| formula | symmetry | method | result |
|---|---|---|---|
| CaTi4(AsO4)6 | R-3 | r2SCAN | electrons per atom (filled shells, Ti 3d) 1.9; band centre from the valence band top (filled shells, Ti 3d) -3.20 eV; electrons per atom (filled shells, As 4s) 0.5; band centre from the valence band top (filled shells, As 4s) -8.26 eV; electrons per atom (filled shells, As 4p) 1.1; band centre from the valence band top (filled shells, As 4p) -4.55 eV |
| LaRu4P12 | Im-3 | r2SCAN | electrons per atom (filled shells, La 5d) 2.1; band centre from the Fermi level (filled shells, La 5d) -4.13 eV; electrons per atom (filled shells, La 4f) 0.3; band centre from the Fermi level (filled shells, La 4f) -1.87 eV; electrons per atom (filled shells, Ru 4d) 7.4; band centre from the Fermi level (filled shells, Ru 4d) -2.36 eV |
| Ag2FeF6 | C2/m | r2SCAN+U | electrons per atom (filled shells, Ag 4d) 9.6; band centre from the Fermi level (filled shells, Ag 4d) -1.95 eV; electrons per atom (filled shells, Fe 3d) 5.5; band centre from the Fermi level (filled shells, Fe 3d) -6.45 eV; electrons per atom (filled shells, F 2p) 5.7; band centre from the Fermi level (filled shells, F 2p) -3.84 eV |
| pyrochlore Y2Ge2O7 | Fd-3m | r2SCAN | electrons per atom (filled shells, O 2p) 5.0; band centre from the valence band top (filled shells, O 2p) -2.23 eV |
| Pr3Ni4Ge4 | Immm | r2SCAN | electrons per atom (filled shells, Pr 5d) 2.2; band centre from the Fermi level (filled shells, Pr 5d) -2.34 eV; electrons per atom (filled shells, Ni 3d) 8.9; band centre from the Fermi level (filled shells, Ni 3d) -1.80 eV; electrons per atom (filled shells, Ge 4s) 1.4; band centre from the Fermi level (filled shells, Ge 4s) -8.85 eV |
| K2U7O22 | Pbam | r2SCAN | electrons per atom (filled shells, K 3p) 6.0; band centre from the valence band top (filled shells, K 3p) -11.61 eV; electrons per atom (filled shells, U 6d) 1.6; band centre from the valence band top (filled shells, U 6d) -3.54 eV; electrons per atom (filled shells, U 5f) 2.5; band centre from the valence band top (filled shells, U 5f) -2.12 eV |
| ScCu3Ga2 | P63/mmc | r2SCAN | electrons per atom (filled shells, Sc 3d) 2.0; band centre from the Fermi level (filled shells, Sc 3d) -2.11 eV; electrons per atom (filled shells, Cu 3d) 9.7; band centre from the Fermi level (filled shells, Cu 3d) -3.60 eV; electrons per atom (filled shells, Ga 4s) 1.3; band centre from the Fermi level (filled shells, Ga 4s) -6.82 eV |
| La6InSi2 | Immm | r2SCAN | electrons per atom (filled shells, La 5d) 2.1; band centre from the Fermi level (filled shells, La 5d) -1.32 eV; electrons per atom (filled shells, La 4f) 0.1; band centre from the Fermi level (filled shells, La 4f) -1.07 eV; electrons per atom (filled shells, In 5s) 1.2; band centre from the Fermi level (filled shells, In 5s) -5.23 eV |
| Na4InRh3O8 | R-3m | r2SCAN | electrons per atom (filled shells, In 5s) 0.6; band centre from the valence band top (filled shells, In 5s) -5.63 eV; electrons per atom (filled shells, In 5p) 0.7; band centre from the valence band top (filled shells, In 5p) -5.00 eV; electrons per atom (filled shells, Rh 4d) 7.4; band centre from the valence band top (filled shells, Rh 4d) -2.19 eV |
| La6RuIr2 | P21/c | r2SCAN | electrons per atom (filled shells, Ir 5d) 8.0; band centre from the Fermi level (filled shells, Ir 5d) -2.57 eV |
| gillespite I (BaFeSi4O10) | - | r2SCAN+U | electrons per atom (filled shells, Ba 5p) 5.9; band centre from the valence band top (filled shells, Ba 5p) -11.55 eV; electrons per atom (filled shells, Fe 3d) 6.1; band centre from the valence band top (filled shells, Fe 3d) -3.21 eV; electrons per atom (filled shells, Si 3p) 0.9; band centre from the valence band top (filled shells, Si 3p) -6.35 eV |
| SnV6O12 | R-3 | r2SCAN+U | electrons per atom (filled shells, O 2p) 5.0; band centre from the Fermi level (filled shells, O 2p) -4.58 eV |
| Na2CaMgSb2 | Pmc21 | r2SCAN+rVV10 | electrons per atom (filled shells, Sb 5s) 1.8; band centre from the valence band top (filled shells, Sb 5s) -8.60 eV; electrons per atom (filled shells, Sb 5p) 4.9; band centre from the valence band top (filled shells, Sb 5p) -1.63 eV |
| Na2U3Se8 | C2/m | r2SCAN+rVV10 | electrons per atom (filled shells, U 6d) 2.5; electrons per atom (filled shells, U 5f) 2.8; band centre from the valence band top (filled shells, U 5f) -1.17 eV; electrons per atom (filled shells, Se 4p) 4.4; band centre from the valence band top (filled shells, Se 4p) -2.31 eV |
| Zr6SnSb2 | P-62m | r2SCAN | electrons per atom (filled shells, Sb 5s) 1.5; band centre from the Fermi level (filled shells, Sb 5s) -10.46 eV; electrons per atom (filled shells, Sb 5p) 3.7; band centre from the Fermi level (filled shells, Sb 5p) -3.84 eV |
| MoRhCu | Imm2 | r2SCAN | electrons per atom (filled shells, Mo 4d) 5.3; band centre from the Fermi level (filled shells, Mo 4d) -2.94 eV; electrons per atom (filled shells, Rh 4d) 8.2; band centre from the Fermi level (filled shells, Rh 4d) -3.23 eV; electrons per atom (filled shells, Cu 3d) 9.6; band centre from the Fermi level (filled shells, Cu 3d) -3.42 eV |
| Cu2InTe2S | Cc | r2SCAN+rVV10 | electrons per atom (filled shells, Cu 3d) 9.7; band centre from the Fermi level (filled shells, Cu 3d) -2.36 eV; electrons per atom (filled shells, In 5s) 1.1; band centre from the Fermi level (filled shells, In 5s) -6.23 eV; electrons per atom (filled shells, In 5p) 1.7; electrons per atom (filled shells, Te 5s) 1.8 |
| AcSb5O12 | R-3m | r2SCAN | electrons per atom (filled shells, Sb 5p) 1.2; band centre from the valence band top (filled shells, Sb 5p) -3.71 eV; electrons per atom (filled shells, O 2p) 5.0; band centre from the valence band top (filled shells, O 2p) -2.23 eV |
| CrTi2V3(PO4)6 | P1 | r2SCAN+U | electrons per atom (filled shells, P 3p) 1.0; band centre from the valence band top (filled shells, P 3p) -6.91 eV; electrons per atom (filled shells, O 2p) 5.0; band centre from the valence band top (filled shells, O 2p) -4.72 eV |
| Ru2HfGa | P4/mmm | r2SCAN | electrons per atom (filled shells, Ga 4p) 2.2; band centre from the Fermi level (filled shells, Ga 4p) -3.27 eV |
| C7H3AgN2O6 | P21/c | r2SCAN+rVV10 | electrons per atom (filled shells, N 2p) 1.8; band centre from the valence band top (filled shells, N 2p) -8.69 eV; electrons per atom (filled shells, H 1s) 0.6; band centre from the valence band top (filled shells, H 1s) -6.68 eV |
| Pd4Ge3Si | Pm | r2SCAN | electrons per atom (filled shells, Si 3p) 2.6; band centre from the Fermi level (filled shells, Si 3p) -4.21 eV |
| ScHf2Zn | I4/mmm | r2SCAN | electrons per atom (filled shells, Sc 3d) 1.9; band centre from the Fermi level (filled shells, Sc 3d) -1.44 eV; electrons per atom (filled shells, Hf 5d) 3.2; band centre from the Fermi level (filled shells, Hf 5d) -1.40 eV; electrons per atom (filled shells, Zn 3d) 9.9; band centre from the Fermi level (filled shells, Zn 3d) -7.27 eV |
| Tl3Mn2Cl2F5 | I4/mmm | r2SCAN+U+rVV10 | electrons per atom (filled shells, Tl 6s) 1.9; band centre from the valence band top (filled shells, Tl 6s) -3.11 eV; electrons per atom (filled shells, Tl 6p) 0.6; band centre from the valence band top (filled shells, Tl 6p) -3.60 eV; electrons per atom (filled shells, Mn 3d) 5.1; band centre from the valence band top (filled shells, Mn 3d) -2.07 eV |